Computed values

RPBE//rev-vdW-DF2 gives SiH on Ru(10-11) (remark: the same calculation in rev-vdW-DF2 missed its lab check) a formation energy (against SiH4(g) and H2(g)) of -1.97 eV. DD-PBE0 gives N_O in a-InGaZnO4 (cooling rate 3 K/ps) (O site, d(Ga–O) = 1.89, 1.89, 1.92 Å in the defect-free cell, EF = E_CBM, chemical potentials from ½N2 and ½O2) (remark: a learned potential made the glass; not checked against measurements, and a related check on crystals missed; one site in one model) a formation energy (charge -1) of 3.15 eV. r2SCAN+rVV10//rev-vdW-DF2 predicts that CCCHCCC on Mo(321) (remark: the same calculation in rev-vdW-DF2 missed its lab check) has a formation energy (against CH4(g) and H2(g)) of 6.59 eV. RPBE predicts that Rh self-adatom on fcc Rh(331) (ideal, unreconstructed surface) (remark: not checked against measurements) has a formation energy (against the bulk) of 0.47 eV.